- diamond cubic elemental silicon in Fd-3m, cubic, substitutional Pt complexed with interstitial O, charge -1, spin 1/2, about Cs symmetry, nucleus: Si with 4 Si at 2.33 to 2.37 Å, 3.99 Å from the atom with the most spin, mean of 2 alike: r2SCAN on HSE06 geometries (remark: sensitive to the k-mesh) atomic spin population (Voronoi partitioning) 0.022 electrons